First-principles data

We ran LAK on r2SCAN geometries on an O atom (bonded to 3 Ga; 3.10 Å from the defect) at an O vacancy holding two H (charge +2; as one H on metal and a hydroxyl; the missing O was bonded to 1 In and 2 Ga; nearest metals Ga at 1.8 Å, In at 2.2 Å, Ga at 2.5 Å, Ga at 3.4 Å and Ga at 3.8 Å) in a-InGaZnO (In:Ga:Zn = 2:3:1) (remark: such values missed their lab check; a learned potential made the glass) and found that its ¹⁷O NMR quadrupolar coupling parameter C_Q is 5.14 MHz.
When an O atom (bonded to 2 In and 1 Ga at 1.88 to 2.11 Å) in amorphous In-Ga oxide (In:Ga = 3:1) (defect-free, quenched sample 6) is calculated with LAK on r2SCAN geometries (remark: such values missed their lab check; a learned potential made the glass), the ¹⁷O NMR quadrupolar coupling parameter C_Q is 3.92 MHz.
When an O atom (bonded to 1 In and 2 Ga at 1.86 to 2.13 Å) in amorphous In-Ga oxide (In:Ga = 1:5) (defect-free, quenched sample 8) is calculated with r2SCAN with semicore states (remark: such values missed their lab check; a learned potential made the glass), the ¹⁷O NMR quadrupolar coupling parameter C_Q is 3.81 MHz.
When an O atom (bonded to 1 Ga and 3 Zn; 3.26 Å from the defect) at interstitial H (charge -1; as a hydroxyl; nearest metals Ga at 2.4 Å, Zn at 2.5 Å, Ga at 2.7 Å, Zn at 2.8 Å and Ga at 2.9 Å) in amorphous Ga-Zn mixed oxide with a molar Ga-to-Zn ratio of 2:1 is calculated with HSE06 on r2SCAN geometries (remark: such values missed their lab check; a learned potential made the glass; metals trap two of the electrons; includes a lasting rearrangement of the glass; the sign means little, as η is near 1), the ¹⁷O NMR quadrupolar coupling parameter C_Q is -2.11 MHz.
When an O atom (bonded to 3 In at 2.03 to 2.12 Å) in amorphous In-Ga-Zn oxide (In:Ga:Zn = 3:2:1) (defect-free, quenched sample 6) is calculated with r2SCAN with semicore states (remark: such values missed their lab check; a learned potential made the glass; the sign means little, as η is near 1), the ¹⁷O NMR quadrupolar coupling parameter C_Q is 4.93 MHz.
When an O atom (bonded to 3 In and 1 Zn; 3.95 Å from the defect) at interstitial H (charge +1; as a hydroxyl; nearest metals Zn at 2.6 Å, Ga at 2.8 Å, In at 2.8 Å, In at 2.8 Å and Ga at 2.9 Å) in a-InGaZnO (In:Ga:Zn = 2:1:3) is calculated with HSE06 on r2SCAN geometries (remark: such values missed their lab check; a learned potential made the glass; includes a lasting rearrangement of the glass), the ¹⁷O NMR quadrupolar coupling parameter C_Q is 3.15 MHz.
We ran r2SCAN with semicore states on an O atom (bonded to 2 In and 2 Zn at 1.90 to 2.15 Å) in amorphous In-Ga-Zn oxide (In:Ga:Zn = 5:1:3) (defect-free, quenched sample 6) (remark: such values missed their lab check; a learned potential made the glass) and found that its ¹⁷O NMR quadrupolar coupling parameter C_Q is -1.90 MHz.
We ran r2SCAN with semicore states on an O atom (bonded to 3 Ga at 1.85 to 1.95 Å) in amorphous In-Ga mixed oxide with a molar In-to-Ga ratio of 1:2 (quenched structure 3, no defects) (remark: such values missed their lab check; a learned potential made the glass) and found that its ¹⁷O NMR quadrupolar coupling parameter C_Q is 6.02 MHz.
We ran HSE06 on r2SCAN geometries on an O atom (bonded to 2 In and 2 Zn; 2.86 Å from the defect) at an O vacancy holding two H (charge 0; as two H on metals; the missing O was bonded to 2 In and 2 Zn; nearest metals In at 2.1 Å, Zn at 2.2 Å, Zn at 2.4 Å, In at 2.8 Å and Zn at 3.0 Å) in amorphous In-Zn oxide (In:Zn = 1:2) (remark: such values missed their lab check; a learned potential made the glass; includes a lasting rearrangement of the glass; the sign means little, as η is near 1) and found that its ¹⁷O NMR quadrupolar coupling parameter C_Q is 2.03 MHz.
We ran LAK on r2SCAN geometries on an O atom (bonded to 4 In at 2.09 to 2.22 Å) in non-crystalline In2O3 (quenched structure 5, no defects) (remark: such values missed their lab check; a learned potential made the glass) and found that its ¹⁷O NMR quadrupolar coupling parameter C_Q is -0.81 MHz.
When an O atom (bonded to 3 In; 3.55 Å from the defect) at an O vacancy (charge +2; the missing O was bonded to 4 In; nearest metals In at 2.2 Å, In at 2.3 Å, In at 2.4 Å, In at 2.8 Å and Zn at 3.2 Å) in amorphous In-Zn oxide (In:Zn = 1:1) is calculated with LAK on r2SCAN geometries (remark: such values missed their lab check; a learned potential made the glass), the ¹⁷O NMR quadrupolar coupling parameter C_Q is 4.23 MHz.
We ran r2SCAN on an O atom (bonded to 4 In; 2.67 Å from the defect) at an O vacancy (charge 0; the missing O was bonded to 3 In; nearest metals In at 2.3 Å, In at 2.3 Å, In at 2.4 Å, In at 2.8 Å and In at 3.2 Å) in amorphous In-Zn oxide (In:Zn = 5:1) (remark: such values missed their lab check; a learned potential made the glass) and found that its ¹⁷O NMR quadrupolar coupling parameter C_Q is 3.55 MHz and its asymmetry ηQ of the quadrupole coupling tensor is 0.72.
When an O atom (bonded to 1 Ga and 3 Zn; 3.00 Å from the defect) at an O vacancy (charge 0; the missing O was bonded to 2 Ga and 1 Zn; nearest metals Ga at 1.2 Å, Ga at 1.7 Å, Zn at 2.7 Å, Ga at 3.1 Å and Zn at 3.3 Å) in amorphous Ga-Zn mixed oxide with a molar Ga-to-Zn ratio of 1:1 is calculated with r2SCAN (remark: such values missed their lab check; a learned potential made the glass), the ¹⁷O NMR quadrupolar coupling parameter C_Q is 2.86 MHz and the asymmetry ηQ of the quadrupole coupling tensor is 0.41.
We ran HSE06 on r2SCAN geometries on an O atom (bonded to 1 In and 3 Zn; 2.91 Å from the defect) at an O vacancy (charge +2; the missing O was bonded to 1 In and 3 Zn; nearest metals Zn at 2.0 Å, Zn at 2.2 Å, Zn at 2.5 Å, In at 2.6 Å and In at 3.3 Å) in amorphous In-Zn mixed oxide with a molar In-to-Zn ratio of 1:5 (remark: such values missed their lab check; a learned potential made the glass) and found that its ¹⁷O NMR quadrupolar coupling parameter C_Q is 2.53 MHz.
We ran LAK on r2SCAN geometries on an O atom (bonded to 2 In, 1 Ga and 1 Zn; 3.35 Å from the defect) at an O vacancy holding two H (charge 0; as two H on metals; the missing O was bonded to 3 In; nearest metals In at 1.9 Å, In at 2.1 Å, In at 2.3 Å, In at 3.1 Å and Ga at 3.4 Å) in a-InGaZnO (In:Ga:Zn = 2:1:1) (remark: such values missed their lab check; a learned potential made the glass) and found that its ¹⁷O NMR quadrupolar coupling parameter C_Q is -2.47 MHz.
We ran HSE06 on r2SCAN geometries on an O atom (bonded to 1 Ga and 3 Zn; 2.45 Å from the defect) at an O vacancy holding two H (charge 0; as two H on metals; the missing O was bonded to 2 In and 2 Zn; nearest metals In at 2.0 Å, Zn at 2.1 Å, Zn at 2.2 Å, In at 2.9 Å and Ga at 3.1 Å) in a-InGaZnO (In:Ga:Zn = 1:1:4) (remark: such values missed their lab check; a learned potential made the glass; the sign means little, as η is near 1) and found that its ¹⁷O NMR quadrupolar coupling parameter C_Q is 4.01 MHz.
We ran r2SCAN on an O atom (bonded to 1 In, 1 Ga and 1 Zn; to 2 In, 1 Ga and 1 Zn without the defect; 3.30 Å from the defect) at interstitial H (charge -1; as a hydroxyl; nearest metals Zn at 2.3 Å, Zn at 2.4 Å, In at 2.4 Å, Zn at 2.5 Å and Ga at 3.3 Å) in amorphous In-Ga-Zn oxide (In:Ga:Zn = 2:1:2) (remark: such values missed their lab check; a learned potential made the glass; it may ionize in a larger cell; metals trap two of the electrons, and in HSE06 such forms are almost never as stable as charge +1) and found that its ¹⁷O NMR quadrupolar coupling parameter C_Q is 2.80 MHz and its asymmetry ηQ of the quadrupole coupling tensor is 0.13.
When an O atom (bonded to 1 In and 3 Zn; 3.27 Å from the defect) at interstitial H (charge -1; as a hydroxyl; nearest metals Zn at 2.4 Å, Zn at 2.7 Å, Zn at 2.7 Å, In at 2.8 Å and In at 2.9 Å) in amorphous In-Zn mixed oxide with a molar In-to-Zn ratio of 1:3 is calculated with r2SCAN (remark: such values missed their lab check; a learned potential made the glass; it may ionize in a larger cell; metals trap two of the electrons, and in HSE06 such forms are almost never as stable as charge +1; includes a lasting rearrangement of the glass), the ¹⁷O NMR quadrupolar coupling parameter C_Q is 2.26 MHz and the asymmetry ηQ of the quadrupole coupling tensor is 0.48.
We ran HSE06 on r2SCAN geometries on an O atom (bonded to 1 Ga and 3 Zn; to 1 Ga and 2 Zn without the defect; 2.78 Å from the defect) at interstitial H (charge -1; as H on metal; nearest metals Ga at 1.7 Å, Zn at 1.7 Å, Ga at 2.6 Å, Zn at 2.9 Å and Zn at 3.3 Å) in amorphous Ga-Zn mixed oxide with a molar Ga-to-Zn ratio of 1:2 (remark: such values missed their lab check; a learned potential made the glass; usually not the lowest form at this charge) and found that its ¹⁷O NMR quadrupolar coupling parameter C_Q is 3.84 MHz.
We ran r2SCAN with semicore states on an O atom (bonded to 1 In and 2 Ga at 1.86 to 2.11 Å) in amorphous In-Ga-Zn oxide (In:Ga:Zn = 1:4:1) (defect-free, quenched sample 6) (remark: such values missed their lab check; a learned potential made the glass) and found that its ¹⁷O NMR quadrupolar coupling parameter C_Q is 5.79 MHz.
We ran LAK on r2SCAN geometries on an O atom (bonded to 3 Ga at 1.82 to 2.15 Å) in non-crystalline Ga2O3 (quenched structure 7, no defects) (remark: such values missed their lab check; a learned potential made the glass) and found that its ¹⁷O NMR quadrupolar coupling parameter C_Q is 5.52 MHz.
We ran LAK on r2SCAN geometries on an O atom (bonded to 2 Ga and 1 Zn; 2.82 Å from the defect) at an O vacancy holding one H (charge +1; as H on metal; the missing O was bonded to 1 Ga and 3 Zn; nearest metals Ga at 1.8 Å, Zn at 2.1 Å, Zn at 2.6 Å, Zn at 2.8 Å and Ga at 3.2 Å) in amorphous Ga-Zn oxide (Ga:Zn = 1:5) (remark: such values missed their lab check; a learned potential made the glass) and found that its ¹⁷O NMR quadrupolar coupling parameter C_Q is 4.63 MHz.
We ran HSE06 on r2SCAN geometries on an O atom (bonded to 2 In and 1 Ga; to 2 In, 1 Ga and 1 Zn without the defect; 2.73 Å from the defect) at an O vacancy holding two H (charge 0; as two H on metals; the missing O was bonded to 2 In, 1 Ga and 1 Zn; nearest metals In at 2.0 Å, Ga at 2.3 Å, Zn at 2.6 Å, In at 2.6 Å and Zn at 3.5 Å) in a-InGaZnO4 at a low density of 4.75 g/cm³ (remark: such values missed their lab check; a learned potential made the glass; includes a lasting rearrangement of the glass) and found that its ¹⁷O NMR quadrupolar coupling parameter C_Q is 3.30 MHz.
We ran LAK on r2SCAN geometries on an O atom (bonded to 2 In and 2 Ga at 1.94 to 2.11 Å) in a-InGaZnO (In:Ga:Zn = 1:2:1) (quenched structure 8, no defects) (remark: such values missed their lab check; a learned potential made the glass) and found that its ¹⁷O NMR quadrupolar coupling parameter C_Q is -1.30 MHz.
When an O atom (neighbours Zn at 2.01 Å (which has 3 O), Zn at 2.02 Å (4 O), In at 2.24 Å (5 O), In at 2.28 Å (6 O); 2.65 Å from the defect) at an O vacancy with one H 2.7 Å away (charge -1; as H on metal; the missing O was bonded to 3 In and 1 Zn; the metals nearest to the vacant site are In at 1.5 Å, In at 2.1 Å, Zn at 2.2 Å, In at 2.4 Å and In at 3.7 Å) in amorphous In-Zn mixed oxide with a molar In-to-Zn ratio of 2:1 is calculated with LAK on r2SCAN geometries (remark: such values missed their lab check; a learned potential made the glass; it may ionize in a larger cell; metals trap two of the electrons, and in HSE06 such forms are almost never as stable as charge +1), the ¹⁷O NMR quadrupolar coupling parameter C_Q is -2.39 MHz and the asymmetry ηQ of the quadrupole coupling tensor is 0.68.
We ran r2SCAN on an O atom (neighbours Ga at 1.93 Å (which has 5 O), In at 2.08 Å (5 O), Ga at 2.21 Å (4 O), In at 2.40 Å (6 O); 3.01 Å from the defect) at interstitial H (charge -1; as H on metal; nearest metals Ga at 1.6 Å, In at 2.1 Å, Ga at 3.0 Å, Ga at 3.1 Å and Ga at 3.4 Å) in amorphous In-Ga mixed oxide with a molar In-to-Ga ratio of 2:1 (remark: such values missed their lab check; a learned potential made the glass; usually not the lowest form at this charge; the sign means little, as η is near 1) and found that its ¹⁷O NMR quadrupolar coupling parameter C_Q is -2.56 MHz and its asymmetry ηQ of the quadrupole coupling tensor is 0.92.
When an O atom (bonded to 3 In and 1 Ga; 2.96 Å from the defect) at an O vacancy (charge 0; the missing O was bonded to 2 In and 1 Ga; nearest metals In at 1.3 Å, In at 1.9 Å, Ga at 2.6 Å, Zn at 3.1 Å and In at 3.9 Å) in a-InGaZnO (In:Ga:Zn = 4:1:1) is calculated with HSE06 on r2SCAN geometries (remark: such values missed their lab check; a learned potential made the glass), the ¹⁷O NMR quadrupolar coupling parameter C_Q is 3.89 MHz.
We ran LAK on r2SCAN geometries on an O atom (bonded to 2 Ga and 1 Zn; 2.54 Å from the defect) at interstitial H (charge -1; as H on metal; nearest metals Zn at 1.7 Å, Ga at 1.7 Å, Zn at 2.8 Å, Ga at 3.1 Å and Ga at 3.1 Å) in amorphous Ga-Zn mixed oxide with a molar Ga-to-Zn ratio of 5:1 (remark: such values missed their lab check; a learned potential made the glass; usually not the lowest form at this charge) and found that its ¹⁷O NMR quadrupolar coupling parameter C_Q is 5.05 MHz.
When an O atom (bonded to 2 In and 2 Zn; 3.52 Å from the defect) at an O vacancy with one H 4.4 Å away (charge -1; as H on metal; the missing O was bonded to 3 In; the metals nearest to the vacant site are In at 1.5 Å, In at 2.2 Å, Ga at 2.5 Å, In at 2.7 Å and In at 3.5 Å) in a-InGaZnO (In:Ga:Zn = 3:1:2) is calculated with LAK on r2SCAN geometries (remark: such values missed their lab check; a learned potential made the glass; it may ionize in a larger cell; metals trap two of the electrons, and in HSE06 such forms are almost never as stable as charge +1; includes a lasting rearrangement of the glass), the ¹⁷O NMR quadrupolar coupling parameter C_Q is 2.24 MHz.
We ran r2SCAN with semicore states on an O atom (bonded to 1 In, 2 Ga and 1 Zn at 1.86 to 2.33 Å) in amorphous In-Ga-Zn oxide (In:Ga:Zn = 1:1:2) (defect-free, quenched sample 7) (remark: such values missed their lab check; a learned potential made the glass) and found that its ¹⁷O NMR quadrupolar coupling parameter C_Q is 3.14 MHz.
We ran HSE06 on r2SCAN geometries on an O atom (bonded to 3 In; 1.79 Å from the defect) at interstitial H (charge +1; as a hydroxyl; nearest metals Zn at 2.5 Å, In at 2.8 Å, In at 2.9 Å, In at 2.9 Å and In at 3.0 Å) in amorphous In-Ga-Zn oxide (In:Ga:Zn = 10:1:1) (remark: such values missed their lab check; a learned potential made the glass) and found that its ¹⁷O NMR quadrupolar coupling parameter C_Q is -4.54 MHz.